First-principles data

When Ru(acac)2(CO)2 adsorbed on Ru(0001) precovered with 3.8 NH per nm² (1.59 nm² cell, acac: acetylacetonate) is calculated with rev-vdW-DF2, the net Bader charge on the adsorbate is -1.44 e, the work function change on adsorption is -0.56 eV and the highest harmonic wavenumber of the adsorbate is 3112 cm-1.
We ran r2SCAN+rVV10 on Ni(CO)4 on hydroxylated α-cristobalite SiO2(101) with 4.9 Q3 silanols per nm² (coverage 0.61 × 10¹⁴ cm⁻², molecular state) and found that its net Bader charge on the adsorbate is 0.00 e and its vacuum level shift on adsorption is -0.09 eV.